Computed values

Crystal	Symmetry	System	Method	Volume [Å³/atom]
(NO2)Zr2(AsO4)F6	I41md	-	DFT (r2SCAN)	23
Nb<sub>7</sub>Ge	P2<sub>1</sub>/m	-	DFT (r2SCAN)	18
La<sub>3</sub>TiP<sub>5</sub>	P6<sub>3</sub>/mcm	-	DFT (r2SCAN)	22
La<sub>2</sub>(Te<sub>2</sub>O<sub>4</sub>)(SO<sub>4</sub>)<sub>2</sub>	P2<sub>1</sub>/c	-	r2SCAN+rVV10	15
Zn<sub>3</sub>ZrS<sub>5</sub>	P6<sub>3</sub>/mmc	-	r2SCAN+rVV10	21
CuWO<sub>3</sub>	C2/m	NM calculation	DFT (r2SCAN)	13
NiPd<sub>8</sub>B	C2/m	-	DFT-PBEsol	14
YFeScCrN4	C2/m	-	DFT (r2SCAN)	11